Computed values

Calculations on a (11-20)-oriented surface of CoPt3Ni3 intermetallic in R3m, rhombohedral (5.3 Å thick film) with DFT (r2SCAN) yield a magnetic moment per atom of 0.81 Bohr magnetons per atom.
Calculations on zircon-type SmCrO4 with hybrid DFT (HSE06) yield a magnetic moment per atom of 1.00 Bohr magnetons per atom.
Calculations on Ni5Cu2Au2 intermetallic in Immm, orthorhombic with DFT (r2SCAN) yield a magnetic moment per atom of 0.31 Bohr magnetons per atom.
With DFT (r2SCAN), we obtain for HfCrAl4 intermetallic in Pmma, orthorhombic a magnetic moment per atom of 0.27 Bohr magnetons per atom.
With N12, we obtain for TiCl2I in Cmcm (remark: doubtful: the cell's symmetry or starting geometry may have kept it from a lower structure) a magnetic moment per atom of 0.04 Bohr magnetons per atom.
Calculations on Co4PdNi intermetallic in P-6m2, hexagonal with PBEsol+SOC yield a magnetic moment per atom of 1.28 Bohr magnetons per atom.
With DFT (r2SCAN), we obtain for europium nickel silicide (EuNiSi2) in Cmcm, orthorhombic (remark: not the ground state) a magnetic moment per atom of 1.70 Bohr magnetons per atom.
Calculations on a (100)-oriented surface of Co2AgCu intermetallic in I4/mmm, tetragonal (3.6 Å thick film) with HISS (remark: doubtful: the cells may be in different spin or electronic states, so their differences needn't come from the stated change) yield a magnetic moment per atom of 1.02 Bohr magnetons per atom.